Computed values

According to DFT (r2SCAN), Au5 Ga1 Sr1 (I-4m2) has a ΔE<sub>f</sub> of -0.44 eV atom⁻¹.
According to DFT (r2SCAN), Rb2Mo2O7 (P-1) has a ΔE<sub>f</sub> of -2.25 eV atom⁻¹.
According to r²SCAN+rVV10, Cl4 Hg1 Rb2 (P2<sub>1</sub>/m) has a ΔE<sub>f</sub> of -1.68 eV atom⁻¹.
According to r²SCAN+rVV10, Ag2 Ba1 S2 Se2 Sn1 (C2) has a ΔE<sub>f</sub> of -0.89 eV atom⁻¹.
According to r²SCAN+rVV10, C<sub>10</sub>H<sub>8</sub>O<sub>4</sub> (C2/c) has a ΔE<sub>f</sub> of -0.25 eV atom⁻¹.
According to r²SCAN+rVV10, K2PuCl4F2 (C2/m) has a ΔE<sub>f</sub> of -2.70 eV atom⁻¹.
At the DFT (r2SCAN) level, Ag5 O6 Se1 (C2/m) shows a ΔE<sub>f</sub> of -0.30 eV atom⁻¹.
According to DFT (r2SCAN), B2 Ru5 Ta2 Zn1 (P4/mbm) has a ΔE<sub>f</sub> of -0.50 eV atom⁻¹.